Task: estimate the r²SCAN+rVV10 result for MgGa2SiAs4 [No. 121].
Answer: V/N 22.9 Å³ per atom

Task: estimate the r2SCAN result for W2ReTc [No. 131].
Answer: V/N 15.3 Å³ per atom

Q: What does r2SCAN give for SrThTa2O8 [No. 5]?
A: The V/N is 13.5 Å³ per atom.

Task: estimate the r²SCAN+rVV10 result for GePo [No. 198].
Answer: V/N 29.1 Å³ per atom